Computed values

## Y₁₁Pd₄Cd₉ (Cmmm, no. 65)
DFT-r2SCAN results
net spin moment: 0.00 μB per atom